We ran PET-OMat-S (machine-learned potential) on hexagonal MnCoGe in P63/mmc (remark: without LO-TO splitting) and found that its highest optical phonon frequency at Γ is 285 1/cm.